RPBE on rescaled r²SCAN geometries gives Br trapped at a vacancy of W in tungsten carbide in P-6m2 (remark: not checked against measurements; the small cell strains the interstitial, raising its energy) a log10 of the vacancies per host atom needed to trap half of the Br (100 °C) of -103.6, a log10 of the vacancies per host atom needed to trap half of the Br (400 °C) of -57.8 and a log10 of the vacancies per host atom needed to trap half of the Br (800 °C) of -36.6.